DFT results

NiCoIr2 [I4/mmm], Zn at the Ni position, 1 in every 8 substituted / DFT (PBEsol) (remark: doubtful) / density of states within about 0.4 eV of the Fermi energy 1.399 states/eV per atom / spin polarization near the Fermi level -6.72 % / net spin magnetic moment per cell 3.146 μ_B / maximum site-projected spin moment 0.709 μ_B
NiPtFeMn [Imm2], Li at the Ni position, 1 in every 8 substituted / DFT (PBEsol) / density of states within about 0.4 eV of the Fermi energy 1.251 states/eV per atom / spin polarization near the Fermi level -1.22 % / net spin magnetic moment per cell 0.481 μ_B / maximum site-projected spin moment 2.813 μ_B
Co4HfSc3 [Pmmm], neutral vacancy on the Sc sublattice (8-fold site), 32-atom host supercell / WC / density of states within about 0.4 eV of the Fermi energy 0.661 states/eV per atom / spin polarization near the Fermi level 5.59 % / net spin magnetic moment per cell 2.516 μ_B / maximum site-projected spin moment 0.341 μ_B
V5S4 [I4/m], Na at the vanadium position (7-fold site), 1 in every 15 substituted / r2SCAN+SOC (remark: doubtful: the average over energy may be far from the value at the Fermi level itself, and can even change the other way) / density of states within about 0.4 eV of the Fermi energy 0.577 states/eV per atom
Fe4Co7Pt3 [P4mm] / hybrid DFT (HSE06) / density of states within about 0.4 eV of the Fermi energy 0.287 states/eV per atom / spin polarization near the Fermi level -29.71 % / maximum site-projected spin moment 3.323 μ_B
GaAlFe3Re3 [Fmmm] / DFT (r2SCAN) / density of states within about 0.4 eV of the Fermi energy 0.675 states/eV per atom / spin polarization near the Fermi level -9.88 % / maximum site-projected spin moment 2.857 μ_B
B2 AlPd, Mn at the Pd position, 1 in every 16 substituted / hybrid DFT (HSE06) / density of states within about 0.4 eV of the Fermi energy 0.293 states/eV per atom
Ga7MgSr2 [P-4m2], neutral vacancy on the Ga sublattice (site 2 of 5), 30-atom host supercell / r2SCAN-L / density of states within about 0.4 eV of the Fermi energy 0.291 states/eV per atom
AuRhNb [I4mm], neutral vacancy on the Nb sublattice, 27-atom host supercell / r2SCAN+SOC / density of states within about 0.4 eV of the Fermi energy 0.481 states/eV per atom
Ni4Sc3Ge4 [Immm], Si at the Ge position (9-fold site), 1 in every 12 substituted / OFR2 / density of states within about 0.4 eV of the Fermi energy 0.545 states/eV per atom
Bi2ScBa3O9 [P-3m1] / DFT (r2SCAN) / density of states within about 0.4 eV of the Fermi energy 0.099 states/eV per atom
PtCuMo6 [Pm-3] / GAM (remark: doubtful) / density of states within about 0.4 eV of the Fermi energy 1.007 states/eV per atom
Ir5TaHf2 [Pbam] / DFT-LDA / density of states within about 0.4 eV of the Fermi energy 0.482 states/eV per atom
NiCu6Zn [P4/mmm], neutral C interstitial, 32-atom cell / vdW-DF3-opt1 / density of states within about 0.4 eV of the Fermi energy 0.341 states/eV per atom
Ta2Hf5C7 [P-1] / v2-sregTM / density of states within about 0.4 eV of the Fermi energy 0.201 states/eV per atom
CuIr7 [Fm-3m] / hybrid DFT (HSE06) / density of states within about 0.4 eV of the Fermi energy 0.819 states/eV per atom